Simulation summary

ordered SnSe$_{1.25}$S$_{0.75}$ (No. 8) by DFT-LDA (remark: doubtful: it includes the strain energy of another functional's geometry) → excess enthalpy over a mechanical mixture of Fd$\bar{3}$m SnS$_{2}$ and Fd$\bar{3}$m SnSe$_{2}$ 3.015 meV/atom
SnSeS (No. 74) by WC (remark: doubtful: it includes the strain energy of another functional's geometry) → excess enthalpy over a mechanical mixture of Fd$\bar{3}$m SnS$_{2}$ and Fd$\bar{3}$m SnSe$_{2}$ 2.593 meV/atom
ordered SnSe$_{0.25}$S$_{1.75}$ (No. 160) by GGA-PBEsol → excess enthalpy over a mechanical mixture of Fd$\bar{3}$m SnS$_{2}$ and Fd$\bar{3}$m SnSe$_{2}$ 1.974 meV/atom